DFT results

elemental sulfur [C2/c]
functional: HSE06+D3(BJ)
calculated Eg: 2.98 eV
experiment: S (Fddd): band gap = 2.65 eV (direct)